Calculated properties

DFT (r2SCAN) run on MoN [Pnma], vacancy-assisted La migration, Mo-site substitution plus Mo vacancy, b < c < a cell convention (remark: a structure wasn't relaxed in its final electronic state) finished: Bader charge of La (at the transition state) = 1.65 e, magnetic moment of La (at the transition state) = 0.04 μB, relaxation volume (at the transition state) = 11.7 Å³, shortest La-N distance (at the transition state) = 2.28 Å, shortest La-Mo distance (at the transition state) = 2.69 Å
DFT (r2SCAN) run on Pd₂Si [P-62m], vacancy-assisted La migration, substituting for Pd, as a complex with a vacant Pd site finished: Bader charge of La (at the transition state) = 1.54 e, magnetic moment of La (at the transition state) = 0 μB, relaxation volume (at the transition state) = 21.4 Å³, shortest La-Pd distance (at the transition state) = 2.81 Å, shortest La-Si distance (at the transition state) = 3.12 Å
DFT (r2SCAN) run on Si₂Ta [P6₂22], La(Ta) defect finished: Bader charge of La = 0.91 e, magnetic moment of La = 0 μB, relaxation volume = 20.3 Å³, shortest La-Si distance = 2.73 Å, shortest La-Ta distance = 3.26 Å
DFT (r2SCAN) run on IrAl [Pm-3m], La migration by the vacancy mechanism, on Al's site, paired with a vacancy of Al finished: Bader charge of La (at the transition state) = 1.24 e, magnetic moment of La (at the transition state) = 0 μB, relaxation volume (at the transition state) = 20.0 Å³, shortest La-Ir distance (at the transition state) = 2.72 Å, shortest La-Al distance (at the transition state) = 3.03 Å
DFT (r2SCAN) run on W [Pm-3n], vacancy-assisted La migration, substituting for W, as a complex with a vacant W site finished: Bader charge of La (at the transition state) = 0.71 e, magnetic moment of La (at the transition state) = 0 μB, relaxation volume (at the transition state) = 4.7 Å³, shortest La-W distance (at the transition state) = 2.56 Å